Calculated properties

VO(PO4) [P4/n], Co on V's site
functional: r2SCAN+rVV10 with HSE06 band edges
(+/0) defect level above the top of the valence band: 0.00 eV
(+/0) defect level below the bottom of the conduction band: 3.10 eV
(0/−) defect level above the top of the valence band: 1.41 eV
(0/−) defect level below the bottom of the conduction band: 1.69 eV
(−/2−) defect level above the top of the valence band: 2.40 eV
(−/2−) defect level below the bottom of the conduction band: 0.70 eV